DFT results

crystal & system & method & remark & frequency of the lowest of three localized Br vibrations with the host held fixed [cm-1] & median of the three bromine vibration frequencies in the frozen-host approximation [cm-1] & ω_max of the three Br vibrational modes in the frozen-host approximation [cm-1] \\
\hline
one additional Br atom incorporated in an amorphous WSi2 matrix & in one cell, at the most stable site, with nearby atoms W 2.48, W 2.52, Si 2.81, Si 2.81 Å away & r2SCAN & a most stable site has a host atom moved to another place, and a lower one may have been missed; a learned potential made the glass & 115 & 207 & 232 \\